Calculated properties

orthorhombic Mg$_{15}$ZnSe$_8$S$_8$ (space group Fmm2) was studied in r2SCANh, where its magnetization M equals 0.00 Bohr magnetons per atom.
tetragonal PbAu$_2$F$_8$ (space group I$\bar{4}$) was studied in DFT (r2SCAN), where its magnetization M equals 0.00 Bohr magnetons per atom.
tetragonal ZnAl$_2$GeN$_4$ (space group I$\bar{4}$2m) was studied in DFT (r2SCAN), where its magnetization M equals 0.00 Bohr magnetons per atom.
triclinic MgAuF$_5$ (space group P$\bar{1}$) was studied in DFT (r2SCAN), where its magnetization M equals 0.00 Bohr magnetons per atom.